DFT results

acetylacetone (enol) adsorbed on α-cristobalite SiO2(101) with 2.4 OSiMe3 and 2.4 OH per nm², associative (non-dissociative) adsorption at 0.61 nm⁻² by HSE06-D3//r²SCAN+rVV10 (remark: not checked against measurements; distant slab atoms move, so it may depend on the cell's size; one of several forms of this termination; at best metastable, as a reacted form is lower in r2SCAN+rVV10) → E$_{ad}$ (negative values indicate attraction to the surface) -0.71 eV